Relaxed structures from a DFT study of Ce on In's site in InAlP2 (P-4m2)

They can include metastable forms and reference structures, such as a clean host or a free molecule. Learned potentials proposed many of the starting structures, and made any amorphous part.

A periodic cell (Al12CeIn11P24, charge +1), relaxed in r2SCAN with forces of up to 0.13 eV/Å left:
48
Lattice="-4.0164 -8.0328 -5.6938 4.0164 -8.0328 5.6938 -8.0328 4.0164 5.6938" pbc="T T T"
Al -1.984 -10.104 -2.776
Al -6.092 -5.991 -2.783
Al -1.988 -5.954 -2.768
P -6.028 -8.03 -1.553
P -2.011 -8.03 -1.584
P -1.982 -12.097 -1.514
P -6.027 -3.981 -1.524
P -1.993 -3.972 -1.494
In -4.013 -12.052 0.006
In -4.007 -8.012 -0.019
In -0.001 -8.032 0.004
In -8.033 -3.996 -0.025
In -4.014 -4.009 0.033
Ce -11.726 -4.005 0.266
P -3.973 -10.018 1.514
P -8.076 -6.017 1.524
P -8.084 -1.993 1.535
P 0.033 -10.022 1.569
P -4.017 -6.028 1.555
P 0.022 -6.048 1.578
P -4.04 -1.996 1.56
P -0.029 -13.857 1.728
P -0.035 -2.186 1.727
Al -5.991 -10 2.756
Al -1.987 -10.025 2.841
Al -6.041 -6.017 2.825
Al -6.058 -2.012 2.833
Al -2.002 -6.033 2.855
Al -2.085 -2.047 2.919
P -5.944 -12.052 3.946
P -6.017 -8.034 4.109
P -1.954 -8.036 4.143
P -6.05 -4.018 4.122
P -6.045 0 4.125
P 2.178 -8.042 4.18
P -2.028 -4.048 4.178
In 0.101 -8.05 5.662
In -7.998 -7.986 5.69
In -3.993 -8.032 5.652
In -4.048 -4.032 5.691
In -8.015 -0.041 5.717
In -4.035 -0.001 5.672
P -4.022 -6.045 7.218
P 0.021 -6.049 7.212
P -4.011 -2.005 7.214
Al -1.996 -6.076 8.454
Al -5.982 -6.01 8.559
Al -5.979 -2.039 8.555

A periodic cell (Al12CeIn11P24, charge -1, atomic moments summing to 1.2 μB), relaxed in r2SCAN:
48
Lattice="-4.0164 -8.0328 -5.6938 4.0164 -8.0328 5.6938 -8.0328 4.0164 5.6938" pbc="T T T"
Ce -4.004 -8.026 -5.592
Al -1.966 -10.079 -2.783
Al -6.062 -5.978 -2.797
Al -1.972 -5.976 -2.777
P -6.026 -8.024 -1.562
P -1.984 -8.027 -1.559
P -1.984 -12.104 -1.531
P -6.071 -3.98 -1.504
P -1.993 -3.968 -1.51
In -8.03 -8.025 -0.011
In -4.001 -8.011 -0.03
In 0.007 -8.036 0.012
In -8.1 -3.996 0.011
In -4.028 -4.002 0.001
P -0.019 -10.064 1.514
P -3.996 -10.021 1.502
P -4.019 -6.017 1.544
P -0.017 -6.011 1.516
P -8.041 -6.023 1.551
P -8.049 -1.987 1.56
P -4.014 -1.995 1.553
P 0.009 -13.869 1.761
P 0.016 -2.187 1.755
Al -6.003 -10.032 2.777
Al -2.014 -10.049 2.83
Al -6.025 -6.025 2.834
Al -2.01 -6.023 2.835
Al -6.027 -2.002 2.837
Al -2.036 -2.042 2.895
P -5.941 -12.054 3.963
P 1.947 -8.049 3.972
P -6.024 -8.048 4.111
P -2.006 -8.04 4.117
P -6.034 -4.016 4.124
P -6.022 0.012 4.124
P -2.04 -4.048 4.171
In 0.039 -8.052 5.636
In -8.016 -8.063 5.686
In -4.01 -8.043 5.661
In -4.043 -4.037 5.704
In 0.002 -4.025 5.683
In -8.018 0.026 5.694
P -4.026 -6.054 7.226
P 0.03 -6.057 7.201
P -4.023 -2.005 7.217
Al -6.048 -6.054 8.484
Al -1.984 -6.047 8.471
Al -6.044 -2.005 8.485

A periodic cell (Al12CeIn11P24, charge -3), relaxed in r2SCAN with forces of up to 0.20 eV/Å left:
48
Lattice="-4.0164 -8.0328 -5.6938 4.0164 -8.0328 5.6938 -8.0328 4.0164 5.6938" pbc="T T T"
Al -2.035 -10.055 -2.79
Al -6.042 -5.988 -2.843
Al -2.055 -6.012 -2.821
P -2.022 -12.114 -1.582
P -2.009 -8.025 -1.554
P -2.053 -3.988 -1.563
P -6.026 -8.002 -1.544
P -6.029 -3.994 -1.508
In -4.005 -12.046 0.024
In -8.048 -7.986 -0.03
In -4.004 -7.995 0.004
In -8.055 -3.975 0.028
In -0.063 -3.87 -0.015
In -0.044 -8.073 0.07
In -4.028 -3.987 0.052
P -0.048 -10.206 1.416
P -0.058 -5.935 1.432
P -3.946 -10.001 1.542
P -0.025 -14.165 1.598
P -8.064 -6.003 1.569
P -3.999 -6.016 1.605
P -8.076 -1.967 1.574
P -4.105 -2.056 1.676
P -0.027 -1.981 1.664
Al -5.977 -9.995 2.794
Al -1.931 -10.014 2.874
Al -1.949 -6.072 2.896
Al -6.039 -6.019 2.868
Al -6.103 -2.03 2.917
Al -2.051 -2.022 2.889
P 1.63 -8.068 3.516
P -5.975 -11.944 4.085
P -5.989 -8.037 4.13
P -6.072 0.037 4.143
P -1.739 -8.053 4.224
P -6.087 -4.042 4.186
P -2.011 -4.041 4.178
Ce 3.594 -8.135 5.316
In -8.035 -8.246 5.632
In -3.863 -8.063 5.591
In -4.037 -4.036 5.707
In 0.501 -8.009 5.967
P -3.998 -6.093 7.183
P -3.98 -1.966 7.183
P -0.065 -5.938 7.348
Al -6.056 -6.139 8.354
Al -6.052 -1.96 8.373
Al -2.067 -5.959 8.576

A periodic cell (Al12CeIn11P24, charge -3, atomic moments summing to 1.2 μB), relaxed in r2SCAN with forces of up to 0.15 eV/Å left:
48
Lattice="-4.0164 -8.0328 -5.6938 4.0164 -8.0328 5.6938 -8.0328 4.0164 5.6938" pbc="T T T"
Al -6.026 -5.997 -2.862
Al -2.065 -6.012 -2.867
Al -2.05 -10.071 -2.826
P -2.041 -12.124 -1.597
P -6.027 -8.013 -1.551
P -2.021 -8.032 -1.585
P -2.048 -3.986 -1.591
P -6.001 -3.996 -1.523
In -4.018 -12.053 0.023
In -0.061 -8.079 0.04
In -8.031 -8.001 -0.008
In -4.003 -7.994 -0.008
In -7.997 -3.967 0.038
In -4.009 -3.981 0.038
In -0.066 -3.899 -0.019
P -0.08 -10.194 1.411
P -0.087 -5.956 1.42
P -3.948 -9.996 1.528
P -0.03 -14.186 1.552
P -8.05 -6.005 1.571
P -4.003 -6.013 1.591
P -8.055 -1.96 1.583
P -0.038 -1.99 1.632
P -4.101 -2.069 1.679
Al -5.95 -9.981 2.812
Al -1.951 -9.99 2.891
Al -1.969 -6.093 2.907
Al -6.032 -6.019 2.875
Al -6.087 -2.024 2.926
Al -2.038 -2.032 2.876
P 1.447 -8.068 3.517
P -5.89 -11.917 4.097
P -6.003 -8.022 4.152
P -6.076 -4.039 4.196
P -2.019 -4.049 4.176
P -6.054 0.032 4.163
P -1.747 -8.046 4.257
Ce 3.623 -8.152 5.21
In -8.065 -8.231 5.639
In -3.873 -8.039 5.613
In -4.026 -4.034 5.721
In 0.644 -7.998 6.095
P -4.004 -6.064 7.231
P -3.978 -1.982 7.226
P -0.072 -5.923 7.36
Al -6.098 -6.11 8.343
Al -6.093 -1.99 8.366
Al -2.052 -5.942 8.614

A periodic cell (Al12CeIn11P24, charge -3, atomic moments summing to 2 μB), relaxed in r2SCAN with forces of up to 0.15 eV/Å left:
48
Lattice="-4.0164 -8.0328 -5.6938 4.0164 -8.0328 5.6938 -8.0328 4.0164 5.6938" pbc="T T T"
Al -1.995 -10.062 -2.751
Al -6.026 -6.012 -2.846
Al -2.028 -6.043 -2.839
P -2.008 -12.119 -1.554
P -2.041 -4.025 -1.605
P -6.03 -8.001 -1.517
P -1.972 -8.025 -1.528
P -6.02 -4.004 -1.531
In -0.014 -12.207 -0.009
In -4.008 -12.061 0.019
In -8.04 -7.997 0.006
In -3.991 -8.006 -0.006
In -8.045 -3.997 0.009
In -3.993 -4.015 0.001
In -0.002 -7.985 0.071
P -0.053 -10.135 1.424
P -0.066 -5.821 1.391
P -3.973 -10.013 1.534
P -0.011 -14.148 1.596
P -8.054 -6.006 1.587
P -4.012 -6.018 1.585
P -8.037 -1.997 1.572
P -4.011 -2.049 1.6
P -0.008 -1.985 1.816
Al -5.986 -10.023 2.813
Al -1.96 -6.019 2.844
Al -1.962 -10.033 2.851
Al -6.038 -6.032 2.871
Al -6.025 -2.041 2.864
Al -2.024 -2.015 2.94
P 1.603 -8.037 3.596
P -5.955 -11.989 4.071
P -6.016 -8.05 4.141
P -5.991 -0.028 4.105
P -1.887 -8.031 4.167
P -6.047 -4.039 4.169
P -2.034 -4.044 4.198
Ce 3.648 -8.232 5.402
In -3.946 -8.061 5.644
In -8.038 0.316 5.583
In -4.041 -4.043 5.735
In 0.223 -8.017 5.781
P -4.018 -6.082 7.229
P -4.008 -1.989 7.227
P -0.04 -5.997 7.303
Al -6.088 -6.121 8.397
Al -6.107 -1.939 8.372
Al -2.044 -6.007 8.6

A periodic cell (Al12CeIn11P24, charge -2, atomic moments summing to 0.8 μB), relaxed in r2SCAN with forces of up to 0.20 eV/Å left:
48
Lattice="-4.0164 -8.0328 -5.6938 4.0164 -8.0328 5.6938 -8.0328 4.0164 5.6938" pbc="T T T"
Al -6.055 -5.992 -2.856
Al -2.029 -10.072 -2.819
Al -2.05 -6.002 -2.845
P -2.03 -12.122 -1.598
P -6.034 -8.011 -1.561
P -2.029 -8.03 -1.578
P -2.06 -3.975 -1.582
P -6.028 -3.999 -1.521
In -4.016 -12.029 0.005
In -0.059 -8.073 0.032
In -8.033 -7.993 -0.018
In -4.018 -7.997 -0.005
In -8.03 -3.978 0.029
In -4.035 -3.999 0.038
In -0.067 -3.952 -0.03
P -0.08 -10.17 1.425
P -0.082 -5.975 1.442
P -3.949 -9.995 1.533
P -0.033 -14.086 1.601
P -8.044 -6.006 1.572
P -3.998 -6.021 1.594
P -8.068 -1.97 1.575
P -4.109 -2.074 1.657
P -0.032 -2.077 1.664
Al -5.959 -9.995 2.802
Al -1.955 -10.003 2.894
Al -1.971 -6.082 2.915
Al -6.023 -6.018 2.868
Al -6.096 -2.022 2.906
Al -2.06 -2.026 2.871
P 1.614 -8.059 3.567
P -5.935 -11.958 4.082
P -5.984 -8.029 4.145
P -6.055 0.043 4.148
P -6.075 -4.03 4.195
P -2.023 -4.039 4.171
P -1.759 -8.05 4.26
Ce 3.679 -8.129 5.423
In -8.05 -8.18 5.626
In -3.881 -8.047 5.623
In -4.026 -4.029 5.712
In 0.53 -8.023 5.993
P -4.003 -6.064 7.218
P -3.972 -1.976 7.208
P -0.056 -5.929 7.305
Al -6.094 -6.1 8.341
Al -6.073 -1.984 8.352
Al -2.027 -5.956 8.553

A periodic cell (Al12CeIn11P24, charge -2, atomic moments summing to 1.6 μB), relaxed in r2SCAN:
48
Lattice="-4.0164 -8.0328 -5.6938 4.0164 -8.0328 5.6938 -8.0328 4.0164 5.6938" pbc="T T T"
Al -6.044 -6.003 -2.824
Al -1.995 -6.006 -2.81
Al -1.976 -10.065 -2.739
P -2.013 -3.993 -1.563
P -1.993 -12.113 -1.531
P -6.05 -8.005 -1.526
P -1.973 -8.014 -1.533
P -6.05 -3.992 -1.528
In -0.003 -12.143 0.008
In -4.003 -8.001 -0.032
In 0.005 -7.989 0.041
In -8.075 -4.001 0.009
In -4.009 -4.012 -0.016
P -0.043 -5.887 1.447
P -0.04 -10.081 1.474
P -3.999 -10.014 1.489
P -8.065 -6.014 1.571
P -4.037 -6.012 1.552
P -8.041 -1.989 1.559
P -4.004 -2.013 1.551
P 0.002 -14.034 1.673
P -0.009 -2.095 1.866
Al 1.948 -10.082 2.772
Al -6.005 -10.021 2.767
Al -2.016 -10.05 2.82
Al -6.051 -6.028 2.849
Al -2.005 -6.004 2.815
Al 1.938 -5.997 2.758
Al -6.02 -2.022 2.838
Al -2.054 -2.02 2.943
P -5.863 -12.041 3.919
P 1.824 -8.035 3.892
P -6.048 -8.054 4.113
P -2.028 -8.031 4.097
P -6.043 -4.024 4.136
P -6.015 -0.016 4.097
P -2.062 -4.051 4.184
In 0.008 -8.058 5.645
In -8.024 0.237 5.642
Ce -8.044 3.852 5.596
In -4.027 -8.047 5.654
In -4.056 -4.043 5.724
In -0.009 -4.029 5.68
In -4.046 0.02 5.696
P -4.04 -6.064 7.236
P 0.019 -6.062 7.202
P -4.042 -2.002 7.227
Al -1.995 -6.057 8.492

A periodic cell (Al12CeIn11P24, atomic moments summing to 0.9 μB), relaxed in r2SCAN:
48
Lattice="-4.0164 -8.0328 -5.6938 4.0164 -8.0328 5.6938 -8.0328 4.0164 5.6938" pbc="T T T"
Ce -4.018 -8.031 -5.623
Al -1.975 -10.086 -2.785
Al -6.052 -5.981 -2.795
Al -1.977 -5.976 -2.779
P -6.024 -8.025 -1.558
P -1.991 -8.031 -1.565
P -1.989 -12.103 -1.534
P -6.047 -3.981 -1.512
P -1.989 -3.97 -1.516
In -4 -8.012 -0.026
In -8.054 -3.995 0.016
In -4.014 -4.004 0.006
P -0.016 -10.056 1.511
P -3.997 -10.023 1.504
P -4.021 -6.019 1.543
P -0.022 -6.017 1.513
P -8.045 -6.023 1.55
P -8.046 -1.986 1.562
P -4.011 -1.998 1.555
P 0.01 -13.886 1.731
P 0.009 -2.176 1.729
Al -5.999 -10.03 2.782
Al -2.011 -10.045 2.828
Al -6.029 -6.024 2.835
Al -2.013 -6.024 2.836
Al -6.026 -2.004 2.842
Al -2.034 -2.045 2.903
P -5.922 -12.051 3.995
P 1.916 -8.043 3.984
P -6.028 -8.046 4.113
P -2.018 -8.039 4.117
P -6.033 -4.018 4.127
P -6.02 0.01 4.125
P -2.036 -4.049 4.174
In 0.007 -8.051 5.649
In -8.019 -8.048 5.684
In -4.019 -8.039 5.666
In -8.03 -4.019 5.695
In -4.043 -4.036 5.703
In 0.003 -4.025 5.686
In -8.015 0.011 5.692
In -4.015 0.007 5.683
P 0.033 -6.052 7.208
P -4.019 -6.048 7.232
P -4.02 -2.005 7.22
Al -6.047 -6.05 8.485
Al -1.978 -6.045 8.48
Al -6.049 -2.001 8.48

A periodic cell (Al12CeIn11P24, charge +1), relaxed in r2SCAN with forces of up to 0.22 eV/Å left:
48
Lattice="-4.0164 -8.0328 -5.6938 4.0164 -8.0328 5.6938 -8.0328 4.0164 5.6938" pbc="T T T"
Al -1.988 -10.044 -2.806
Al -6.081 -5.982 -2.787
Al -1.963 -5.979 -2.778
P -2.026 -12.069 -1.552
P -6.032 -8.015 -1.551
P -2.012 -8.017 -1.554
P -6.056 -3.977 -1.528
P -2.019 -3.967 -1.532
Ce -0.06 -15.951 -0.009
In -8.035 -8.01 0.001
In -4.018 -8.006 -0.008
In -8.03 -3.995 0.044
In -4.033 -4.003 0.009
P -4.013 -10.024 1.516
P -0.03 -10.024 1.521
P -4.04 -6.01 1.547
P -0.04 -5.986 1.519
P -8.047 -6.015 1.562
P 0 -2.06 1.629
P -8.044 -1.977 1.561
P -4.023 -1.996 1.553
P -0.001 -13.88 1.704
Al -6.009 -10.014 2.791
Al -2.029 -10.031 2.832
Al -6.037 -6.015 2.847
Al -2.035 -6.001 2.831
Al -6.03 -2.002 2.847
Al -2.047 -2.009 2.881
P -5.942 -12.056 4.04
P 1.871 -8.029 3.98
P -6.026 -8.039 4.125
P -2.023 -8.019 4.105
P -6.035 -4.009 4.133
P -2.034 -4.013 4.144
P -6.014 0.013 4.126
In -8.038 -7.983 5.655
In -4.014 -8.03 5.672
In -0.046 -8.045 5.677
In -8.035 -3.987 5.683
In -4.038 -4.01 5.689
In -0.022 -4.001 5.68
In -8.024 0.025 5.663
P -4.019 -6.027 7.22
P 0.02 -6.023 7.204
P -4.022 -1.995 7.228
Al -6.051 -6.058 8.463
Al -1.991 -6.054 8.48
Al -6.063 -1.955 8.456

A periodic cell (Al12CeIn11P24, charge +1), relaxed in r2SCAN with forces of up to 0.24 eV/Å left:
48
Lattice="-4.0164 -8.0328 -5.6938 4.0164 -8.0328 5.6938 -8.0328 4.0164 5.6938" pbc="T T T"
Al -6.088 -5.987 -2.797
P -2.003 -12.136 -1.557
P -6.008 -8.071 -1.623
P -2.017 -8.082 -1.593
P -2.032 -4.014 -1.553
P -6.12 -4.001 -1.527
In -4.024 -8.08 -0.032
In -4.064 -4.053 -0.028
In -8.15 -4.038 0.003
Ce -0.289 -0.019 0.242
P -4.054 -10.086 1.522
P -0.045 -10.073 1.49
P -8.038 -6.078 1.51
P -4.025 -6.065 1.499
P -0.033 -6.069 1.476
P -8.046 -2.02 1.529
P -3.994 -2.037 1.503
P 0.007 -13.869 1.703
P 0.031 -2.254 1.671
Al -6.068 -10.081 2.803
Al -2.045 -10.08 2.802
Al -6.023 -6.059 2.787
Al -2.024 -6.061 2.788
Al -6.019 -2.04 2.791
Al -9.978 -6.113 2.878
Al -2.041 -2.111 2.876
Al -9.989 -2.008 2.894
P 1.919 -8.068 3.937
P -6.166 -12.088 4.12
P -6.018 -8.067 4.08
P -2.026 -8.068 4.075
P -6.029 -4.051 4.073
P -2.031 -4.1 4.138
P -6.023 -0.035 4.08
In -4.019 -8.071 5.644
In -0.047 -8.061 5.632
In -8.005 -8.028 5.62
In -8.025 -4.057 5.634
In -8.024 -0.077 5.613
In -4.016 -0.031 5.628
In -4.054 -4.061 5.653
In -0.008 -4.05 5.666
P -4.04 -6.07 7.185
P -0.003 -6.054 7.212
P -4.033 -2.034 7.168
Al -6.062 -6.107 8.433
Al -6.052 -2.004 8.419
Al -2.046 -6.061 8.494

A periodic cell (Al12CeIn11P24, charge +1), relaxed in r2SCAN:
48
Lattice="-4.0164 -8.0328 -5.6938 4.0164 -8.0328 5.6938 -8.0328 4.0164 5.6938" pbc="T T T"
Ce -4.036 -8.016 -5.557
Al -6.074 -5.981 -2.786
Al -1.962 -5.984 -2.782
P -6.017 -8.031 -1.567
P -2 -8.037 -1.57
P -1.996 -12.093 -1.534
P -6.063 -3.982 -1.516
P -2.007 -3.981 -1.522
In -4.004 -8.023 -0.019
In -8.072 -3.999 0.014
In -4.03 -4.013 0.007
P -4.005 -10.031 1.521
P -0.011 -10.045 1.527
P -8.036 -6.029 1.539
P -4.015 -6.026 1.539
P -0.011 -6.026 1.524
P -4.01 -2.001 1.544
P -8.042 -1.988 1.553
P 0.003 -13.889 1.709
P 0.01 -2.16 1.69
Al -6.011 -10.023 2.793
Al -2.013 -10.041 2.833
Al -6.021 -6.023 2.829
Al -2.011 -6.024 2.834
Al -6.022 -2.01 2.834
Al -9.991 -6.068 2.898
Al -2.047 -2.048 2.898
P -6.012 -12.054 4.046
P 1.99 -8.039 4.025
P -6.016 -8.038 4.115
P -1.996 -8.035 4.118
P -6.029 -4.018 4.121
P -6.02 0 4.121
P -2.025 -4.047 4.166
In -8.012 -8.015 5.668
In -4.004 -8.037 5.664
In 0.018 -8.043 5.658
In -8.025 -4.019 5.681
In -4.039 -4.03 5.691
In 0 -4.018 5.69
In -8.018 -0.018 5.671
In -4.014 0.002 5.672
P -4.018 -6.043 7.221
P 0.019 -6.04 7.218
P -4.013 -2.004 7.213
Al -6.032 -6.057 8.486
Al -1.997 -6.053 8.487
Al -6.03 -1.99 8.479

A periodic cell (Al24CeIn23P48, charge +1), relaxed in r2SCAN with forces of up to 0.11 eV/Å left:
96
Lattice="0 8.0328 11.3876 8.0328 -12.0491 0 8.0328 12.0491 0" pbc="T T T"
In 4.023 -4.021 0.002
In 8.037 -4.007 0.001
In 12.055 -4.023 0.006
In 8.055 0.001 0.009
In 12.086 0 0.003
In 12.056 4.02 0.006
Ce 0.171 0.001 0.189
P 4.004 -2.007 1.545
P 4.006 2.004 1.542
P 8.039 -6.005 1.565
P 8.033 -2.007 1.554
P 12.053 -2.013 1.553
P 8.034 2.004 1.553
P 12.052 2.009 1.553
P 4.021 6.02 1.554
P 8.041 5.996 1.566
P 12.053 6.026 1.555
P 8.027 -9.858 1.691
P 8.021 9.854 1.695
Al 6.023 -2.005 2.848
Al 6.025 2.001 2.843
Al 6.022 -6.015 2.855
Al 10.05 -6.013 2.855
Al 10.04 -2.004 2.851
Al 10.039 2.005 2.852
Al 2.049 2.056 2.912
Al 14.012 2.05 2.902
Al 6.023 6.012 2.853
Al 10.052 6.009 2.859
Al 5.975 9.993 2.913
Al 10.078 9.989 2.914
P 6.031 -4.009 4.145
P 10.045 -4.009 4.149
P 2.006 -0.001 4.133
P 6.026 0 4.137
P 10.048 0.001 4.144
P 14.07 0.001 4.13
P 6.04 4.004 4.138
P 10.047 4.006 4.152
P 14.043 4.046 4.178
P 2.029 4.05 4.182
P 6.014 7.993 4.187
P 10.066 7.995 4.187
In 8.038 -4.016 5.694
In 4.025 0 5.689
In 8.034 0.012 5.686
In 12.059 0.018 5.683
In 4.05 4.009 5.701
In 8.04 4.019 5.702
In 12.038 4.028 5.72
In 4.002 8.018 5.72
In 8.04 8.027 5.713
In 12.079 8.026 5.721
In 8.037 12.044 5.696
In 8.033 16.057 5.699
P 8.04 -6.03 7.236
P 8.039 -2 7.228
P 4.017 2.001 7.244
P 8.035 2.009 7.245
P 12.05 2.01 7.248
P 8.051 10.04 7.249
P 12.059 10.045 7.244
P 4.048 10.056 7.221
P 8.037 14.05 7.244
P 4.046 6.005 7.25
P 8.049 6.022 7.261
P 12.06 6.027 7.269
Al 6.036 -1.997 8.528
Al 10.066 -1.963 8.476
Al 6.025 2.005 8.536
Al 10.041 2.011 8.54
Al 2.029 5.981 8.493
Al 14.072 6.018 8.538
Al 6.04 10.05 8.538
Al 10.057 10.042 8.549
Al 10.043 14.047 8.54
Al 6.025 14.052 8.537
Al 6.043 6.016 8.553
Al 10.053 6.025 8.561
P 2.088 8.038 9.697
P 6.026 -0.001 9.836
P 10.049 -0.001 9.833
P 2.015 4.01 9.837
P 6.029 4.007 9.84
P 10.05 4.012 9.845
P 14.06 4.012 9.835
P 6.05 8.037 9.831
P 10.069 8.036 9.849
P 14.121 8.037 9.822
P 6.029 12.049 9.839
P 10.051 12.047 9.843
In 8.037 0.063 11.366
In 4.048 8.033 11.37
In 8.038 12.034 11.386
In 4.022 12.052 11.386
In 8.035 15.994 11.369

A periodic cell (Al24CeIn23P48, charge -1, atomic moments summing to 1.2 μB), relaxed in r2SCAN with forces of up to 0.11 eV/Å left:
96
Lattice="0 8.0328 11.3876 8.0328 -12.0491 0 8.0328 12.0491 0" pbc="T T T"
In 8.045 -7.987 0
In 4.022 -4.02 0.003
In 8.039 -3.998 0.019
In 12.056 -4.013 0.006
In 4.022 4.011 0
In 8.042 7.988 0.008
Ce 8.009 12.042 0.071
P 8.031 1.996 1.546
P 4.016 6.02 1.547
P 12.044 6.016 1.546
P 8.029 -5.997 1.567
P 4.003 -2.01 1.554
P 8.03 -1.993 1.562
P 12.055 -2.008 1.558
P 4.01 2.006 1.555
P 12.058 2.007 1.553
P 8.031 5.986 1.558
P 8.045 -9.844 1.706
P 8.026 9.839 1.729
Al 6.017 -2.012 2.848
Al 6.027 2.004 2.841
Al 10.04 2.003 2.835
Al 6.014 -6.023 2.853
Al 10.047 -6.021 2.853
Al 10.044 -2.009 2.85
Al 14.046 2.047 2.888
Al 2.034 2.05 2.899
Al 6.022 6.012 2.852
Al 10.042 6.01 2.852
Al 5.998 9.994 2.911
Al 10.061 9.994 2.908
P 6.023 -4.019 4.146
P 10.05 -4.017 4.144
P 2.003 0.001 4.138
P 6.025 -0.002 4.133
P 10.053 0.004 4.133
P 14.07 0.002 4.132
P 6.035 4.001 4.14
P 10.033 3.997 4.134
P 2.05 4.043 4.186
P 14.035 4.037 4.18
P 5.996 7.988 4.19
P 10.074 7.989 4.188
In 8.038 -4.016 5.69
In 4.009 0.011 5.68
In 8.04 0.004 5.675
In 12.069 0.015 5.679
In 0.009 4.013 5.691
In 4.056 4.017 5.716
In 8.037 4.015 5.7
In 12.02 4.011 5.697
In 4 8.013 5.73
In 8.037 8.022 5.7
In 12.073 8.011 5.73
In 8.037 12.045 5.704
P 8.031 -6.033 7.236
P 8.034 -1.998 7.227
P 4.024 1.998 7.249
P 8.031 2.002 7.245
P 12.045 2.006 7.248
P 12.021 5.99 7.243
P 8.027 10.033 7.247
P 4.03 10.064 7.214
P 12.03 10.061 7.218
P 8.032 14.054 7.249
P 4.033 5.999 7.26
P 8.03 6.016 7.258
Al 6.004 -1.99 8.492
Al 10.064 -1.989 8.497
Al 6.027 2.005 8.548
Al 10.04 2.009 8.543
Al 2.022 6.006 8.515
Al 14.033 5.992 8.499
Al 6.018 10.036 8.537
Al 10.04 10.036 8.535
Al 6.025 14.052 8.542
Al 10.046 14.052 8.54
Al 6.03 6.02 8.557
Al 10.034 6.019 8.554
P 2.119 8.042 9.704
P 13.938 8.025 9.675
P 6.034 -0.009 9.837
P 10.046 -0.003 9.831
P 2.011 4.009 9.837
P 6.037 4.009 9.847
P 10.041 4.009 9.847
P 14.066 4.008 9.841
P 6.034 8.03 9.838
P 10.038 8.03 9.838
P 6.028 12.041 9.832
P 10.044 12.04 9.829
In 4.02 8.037 11.383
In 8.035 8.033 11.385
In 12.054 8.032 11.377
In 8.038 12.032 11.384
In 12.053 12.046 11.383

A periodic cell (Al24CeIn23P48, atomic moments summing to 0.9 μB), relaxed in r2SCAN:
96
Lattice="0 8.0328 11.3876 8.0328 -12.0491 0 8.0328 12.0491 0" pbc="T T T"
In 8.041 -7.985 0.003
In 4.021 -4.019 0.006
In 8.041 -4.003 0.014
In 12.055 -4.019 0.005
In 8.036 -0.004 0.001
In 4.022 4.012 0.001
In 12.054 4.012 -0.001
In 8.039 7.983 0.01
Ce 8.031 12.047 0.066
P 8.038 1.994 1.546
P 4.024 6.019 1.548
P 12.053 6.018 1.549
P 8.04 -6 1.567
P 4.011 -2.009 1.556
P 8.036 -1.999 1.56
P 12.06 -2.009 1.554
P 4.016 2.003 1.554
P 12.062 2.007 1.553
P 8.037 5.986 1.558
P 8.043 -9.856 1.708
P 8.036 9.855 1.717
Al 6.032 2.002 2.842
Al 10.043 2 2.839
Al 6.021 -6.022 2.855
Al 10.055 -6.02 2.856
Al 6.023 -2.009 2.852
Al 10.047 -2.009 2.851
Al 2.038 2.053 2.904
Al 14.042 2.051 2.896
Al 6.026 6.012 2.854
Al 10.047 6.011 2.852
Al 6.001 9.993 2.908
Al 10.068 9.996 2.91
P 6.028 -4.015 4.147
P 10.052 -4.015 4.148
P 2.009 0.005 4.14
P 6.028 0.001 4.139
P 10.051 0.001 4.136
P 14.071 0.002 4.131
P 6.04 4.001 4.139
P 10.038 3.999 4.136
P 2.048 4.046 4.187
P 14.036 4.043 4.184
P 6.002 7.992 4.188
P 10.071 7.993 4.185
In 8.039 -4.017 5.692
In 4.013 0.014 5.683
In 8.04 0.005 5.682
In 12.067 0.014 5.677
In 0.008 4.013 5.694
In 4.058 4.014 5.71
In 8.039 4.01 5.699
In 12.022 4.01 5.702
In 4.003 8.012 5.729
In 8.037 8.023 5.703
In 12.072 8.013 5.723
In 8.037 12.047 5.699
P 8.035 -6.032 7.239
P 8.036 -2 7.23
P 8.037 2.002 7.248
P 12.05 2.002 7.247
P 12.03 5.997 7.243
P 8.036 10.037 7.245
P 4.04 10.065 7.216
P 12.035 10.059 7.214
P 8.037 14.054 7.248
P 4.028 2.002 7.252
P 4.041 5.997 7.256
P 8.037 6.014 7.254
Al 6.002 -1.988 8.493
Al 10.069 -1.984 8.492
Al 6.032 2.005 8.55
Al 10.044 2.006 8.544
Al 2.029 5.998 8.508
Al 14.038 5.995 8.505
Al 6.027 10.04 8.538
Al 10.044 10.039 8.536
Al 6.027 14.055 8.543
Al 10.047 14.055 8.541
Al 6.034 6.019 8.556
Al 10.039 6.019 8.552
P 2.123 8.037 9.696
P 13.947 8.031 9.694
P 6.033 -0.008 9.839
P 10.047 -0.004 9.836
P 2.011 4.012 9.842
P 10.044 4.011 9.845
P 14.066 4.012 9.843
P 6.038 8.033 9.837
P 10.035 8.033 9.836
P 6.03 12.045 9.836
P 10.047 12.045 9.833
P 6.035 4.011 9.85
In 4.031 8.031 11.379
In 12.041 8.033 11.379
In 8.04 12.029 11.384
